Computed values

[r2SCAN+rVV10] MoVPt2Se8 (P2), sheet, 1 layer (remark: doubtful: the gap is so narrow that the bands may be crossed or inverted): computed band gap = 0.0 eV
[BEEF-vdW] ScHfIr2 (I4/mmm), (100) surface, 6.6 Å film (remark: doubtful: it includes the strain energy of another functional's geometry): E_surf = 1.8 J m-2
[HSE06] Ca2MgPd2 (Immm) (remark: doubtful: it includes the strain energy of another functional's geometry): E_form = -0.7 eV per atom
[optPBE-vdW] A15 V3Si (Pm-3n), Pd substituting for Si, 1 in 8: density of states within about 0.4 eV of the Fermi energy = 1.188 states/eV per atom